Calculated properties

Ge dangling bond backed by two O and one Ge near the GeO2/Ge(001) interface (model 2), 1.2 Å from interface 1 on the amorphous GeO2 side
functional: DFT-HSE06
remark: one site in one model; a metastable level; this method missed its lab check
E(0/-1) − EV, with EV of amorphous GeO2: 3.62 eV
depth of the (0/-1) defect level below the conduction band edge of amorphous GeO2: 1.56 eV